{"formula": "tetragonal SrPbNb₂O₆", "sg": "P4/mmm", "xc": "PBEsol", "remark": "without LO-TO splitting", "highest-frequency Γ mode without LO–TO splitting [cm-1]": 638}
{"formula": "rhombohedral TiBiSc₂O₆", "sg": "R3", "xc": "PET-OMat-S (machine-learned potential)", "remark": "without LO-TO splitting", "highest-frequency Γ mode without LO–TO splitting [cm-1]": 601}
{"formula": "WC", "sg": "F-43m", "xc": "PET-OMAD-S (machine-learned potential)", "remark": "without LO-TO splitting", "highest-frequency Γ mode without LO–TO splitting [cm-1]": 602}
{"formula": "monoclinic Bi₃Sb", "sg": "Pm", "xc": "PBEsol", "remark": "without LO-TO splitting", "highest-frequency Γ mode without LO–TO splitting [cm-1]": 118}